formula & case & method & remark & result \\
\hline
Cl-modified α-quartz SiO2(0001) with Cl in place of 6.3 OH per nm², on a surface of 9.7 geminal silanols per nm² & 1.44 nm² cell & r2SCAN+rVV10 & - & energy of the slab's highest occupied electronic state, with the vacuum level at zero -8.21 eV; CBM of the slab vs. vacuum -2.28 eV \\
Cl-covered Si(110) & reaction AsH3(g) + Cl* → AsH2* + HCl(g) (exchange with a surface group; the two bonds swap partners) at a surface Si atom, 1.25 nm² cell & r2SCAN+rVV10 & includes the strain of a crowded layer; its k-points omit Γ, so the gap may be too wide & E_HOMO (slab, vs. vacuum, before reaction) -6.43 eV; slab LUMO energy relative to vacuum before the reaction step -4.37 eV \\